Calculated properties

binary-encounter-Bethe (BEB) theory on G0W0 levels//ωB97X-D3(BJ) run on gaseous SiMe(OH)3, name: trihydroxy(methyl)silane (remark: not checked against measurements) finished: total electron-impact ionization cross section at 100 eV = 11.6 Å², total electron-impact ionization cross section at 200 eV = 9.62 Å², total electron-impact ionization cross section at 500 eV = 5.85 Å², total electron-impact ionization cross section at 1000 eV = 3.60 Å²
DD-r2SCAN + one-dimensional multiphonon theory with HSE06 coupling run on hafnium zirconate (Pc), rhodium-on-hafnium substitution (Rh(Hf)), M_tot = 1 μ_B at q = -2, M_tot = 0 μ_B at q = -3, metastable state at q = -2 (remark: depends on where the coupling is taken; such values missed their lab check badly, and real capture can be far faster) finished: direct multiphonon capture cross-section at 300 K (electron capture at charge -2) = 2.4e-20 cm²
GGA-PBEsol run on α-cristobalite SiO2(101) with 4.9 single silanols per nm², band of the antisymmetric Si-O stretch of O bonded to C and Si (mixed with the O-C stretch of CH3 bonded to O; 2 modes per cell) at the reacting site after the step O-H* + Si(nPr)(OMe)3 → O-Si(OMe)3* + C3H8, 1.6 nm² cell (remark: not checked against measurements; the product may have lower forms) finished: infrared intensity (per cell, field normal to the surface) = 33 km/mol
r2SCAN ΔSCF on r2SCAN+rVV10 geometries run on adsorbate-free W (110) facet, C atom (bonded to H, N and 2 C; one of 2 alike) of intact adsorbed SiH3(NiPr2), adsorbed at a surface density of 0.88 × 10¹⁴ per cm² (remark: not checked against measurements; partly dissociated, with a bond stretched by over 18%; at best metastable, as a reacted form is lower) finished: initial-state part of the C 1s shift (relative to C bonded to H, N and 2 C in gaseous SiH3(NiPr2), after adding the adsorbate-free surface's work function) = 0.81 eV
LC-ωPBE-D3(BJ)/SMD//B3LYP-D4 run on aqueous cleavage of the Si-O bond of Si(OH)-O at a corner of the cube Si8O12, whose other corners bear H (a cluster model of SiO2) by water (helped by H3PO4), +3 explicit H2O, 1 M etchant, associative route, 2nd alternative to the lowest route found (remark: this method missed its lab check) finished: Gibbs energy barrier at 25 °C (largest rise from the reactants or any minimum reached first) = 100.0 kJ/mol
r²SCAN run on a-GaZnO (Ga:Zn = 1:2), O atom (bonded to 1 Ga and 3 Zn; 3.20 Å from the defect) at interstitial H (charge -1; as a hydroxyl; nearest metals Zn at 2.4 Å, Zn at 2.4 Å, Zn at 2.7 Å, Zn at 2.9 Å and Ga at 3.3 Å) (remark: such values missed their lab check; a learned potential made the glass; metals trap two of the electrons, and in HSE06 such forms are almost never as stable as charge +1; includes a lasting rearrangement of the glass) finished: quadrupole coupling C_Q of ¹⁷O = 2.92 MHz, field-gradient asymmetry η = 0.74
LAK on r2SCAN geometries run on amorphous In-Ga-Zn oxide (In:Ga:Zn = 3:1:1), In atom (with a share of the trapped electrons; neighbours O at 2.12, 2.16, 2.18 and 2.44 Å; nearest metal Ga at 2.70 Å; 1.44 Å from the defect) at an O vacancy with one H 2.9 Å away (charge -1; as H on metal; the missing O was bonded to 2 In, 1 Ga and 1 Zn; the metals nearest to the vacant site are In at 1.4 Å, Ga at 1.7 Å, In at 2.5 Å, Zn at 2.5 Å and In at 3.6 Å) (remark: such values missed their lab check, which had only other elements; a learned potential made the glass; metals trap two of the electrons, and in HSE06 such forms are almost never as stable as charge +1) finished: quadrupole coupling C_Q of ¹¹⁵In = -225 MHz, field-gradient asymmetry η = 0.55
r2SCAN+rVV10 run on HBr-adsorbed rutile SnO2(110) (surface density 4.7 HBr nm⁻², no preadsorbed species), 1.29 nm² supercell (remark: sensitive to the slab's thickness) finished: shift of the vacuum level from the unmodified surface (against the potential deep in the slab) = -0.68 eV
HSE06 run on bixbyite diindium trioxide, magnesium-vacancy pair (Mg(In)–Va(In)), lowest-energy structure taken separately for each charge (remark: not checked against measurements) finished: relaxation volume (charge 0) = 0.8 Å³
r2SCAN+rVV10 run on a free-standing (100) film of 6 cation layers cut from polar orthorhombic (Pca21) HfO2, polar axis c, 1×2 cell, bare, doped with 2 Sm for Hf and 1 O vacancy per 51 Å² cell, dopants in the second cation layer (remark: this method missed its lab check; the doped film is only metastable with the dopants in the middle; includes a rearrangement of a face with the dopants in the middle) finished: segregation energy from the film's middle (negative if favorable) = -0.225 eV per Sm
binary-encounter-Bethe (BEB) theory on G0W0 levels//ωB97X-D3(BJ) run on gaseous MoCl4(OiPr), name: tetrachloro(isopropoxo)molybdenum (remark: not checked against measurements) finished: total electron-impact ionization cross section at 70 eV = 28.8 Å², total electron-impact ionization cross section at 100 eV = 27.9 Å², total electron-impact ionization cross section at 200 eV = 21.9 Å², total electron-impact ionization cross section at 500 eV = 12.7 Å², total electron-impact ionization cross section at 1000 eV = 7.69 Å²
DD-PBE0 on HSE06 geometries run on 4H-carborundum (P63mc), magnesium-oxygen pair (Mg(Si)–O(C)), 4H polytype, charge -1, spin 1/2, on the hexagonal site of C and the quasi-cubic site of Si, about Cs symmetry, nucleus: Si with 4 C at 1.89 to 1.90 Å, 2.7 Å from the atom with the most spin (remark: the isotropic part lacks core polarization) finished: isotropic ²⁹Si hyperfine coupling a = -37.7 MHz, axial ²⁹Si hyperfine coupling b (A∥ = a + 2b) = -1.59 MHz
PBEsol + Kubo-Greenwood run on copper (Fm-3m), randomly distributed substitutional Ti on Cu sites, defect-to-lattice-site ratio 5.8:100, frozen ions, orientationally averaged finished: residual resistivity = 65.8 μΩ cm, residual resistivity per defect concentration = 11 μΩ cm per % of sites
r²SCAN run on a-InGaO (In:Ga = 1:2), O atom (bonded to 2 In and 2 Ga; 2.63 Å from the defect) at an O vacancy holding two H (charge +2; as one H on metal and a hydroxyl; the missing O was bonded to 3 Ga; nearest metals Ga at 1.8 Å, Ga at 2.3 Å, Ga at 2.7 Å, Ga at 3.0 Å and Ga at 3.0 Å) (remark: not checked against measurements; a learned potential made the glass; without the cell's charged background, about 0.2 eV higher per unit of positive charge; with the core hole its sign may differ) finished: initial-state O 1s binding-energy shift (relative to its element's mean in the defect-free film) = 0.19 eV, initial-state O 1s binding-energy shift (relative to the same atom without the defect) = 0.16 eV
CCSD(T) with measured sublimation enthalpies and rev-vdW-DF2's formation energy of the solid run on the reaction Ni(dmap)2(g) + 2 SiH3N(CH3)2(g) → NiSi2(s) + Hdmap(g) + CH3N(CH3)CH2C(CH3)O(g) + 2 HN(CH3)2(g) + 2 H2(g), Hdmap: 1-dimethylamino-2-propanol, dmap: 1-dimethylamino-2-propoxide finished: reaction enthalpy at 298 K = -0.23 eV
PBE0-D3(BJ)//ωB97X-D3(BJ) run on the reactant complex of the gas-phase ligand exchange ScCl3 + Si(CH3)3(N(CH3)2) → Sc(N(CH3)2)Cl2 + SiCl(CH3)3, singlet (remark: not checked against measurements) finished: enthalpy at 298 K relative to the separated reactants = -169.9 kJ/mol